Computed values

amorphous-state ZrF₄, reaction Zr* + 4 F* + 4 Zn(C2H5)2(g) → Zr vacancy + Zr(C2H5)4(g) + 4 ZnF(C2H5)(g) at a top Zr atom (originally bonded to 6 F), 1.39 nm² cell by HSE06-D3(BJ)//r2SCAN+rVV10 (remark: r2SCAN+rVV10 missed its lab check on which materials etch; one site of one small amorphous model) => overall reaction energy, normalized per atom removed 7.71 eV
sixfold-coordinated site on the α-AlF₃ (011̄2) surface, reaction Al* + 3 F* + HI(g) → Al vacancy + AlF2I(g) + HF(g) at a top Al atom (originally bonded to 6 F), 1.92 nm² cell by r2SCAN+rVV10 (remark: this method missed its lab check on which materials etch) => overall reaction energy, normalized per atom removed 6.08 eV
bulk CuCl crystal [F-43m], etch reaction CuCl(s) + 2 N2H4(g) → CuCl(N2H4)2(g) by HSE06-D3(BJ)//r2SCAN+rVV10 (remark: only r2SCAN+rVV10 has a lab check's verdict) => overall reaction energy, normalized per atom removed 0.23 eV
hexacoordinate site on the (100) face of ScF₃, reaction Sc* + 3 F* + 3 Ga(NMe2)3(g) → Sc vacancy + Sc(NMe2)3(g) + 3 GaF(NMe2)2(g) at a top Sc atom (originally bonded to 6 F), 1.62 nm² cell by r2SCAN+rVV10 (remark: this method missed its lab check on which materials etch; includes a rearrangement of the surface; the vacancy's form may be peculiar to r2SCAN+rVV10) => overall reaction energy, normalized per atom removed 6.47 eV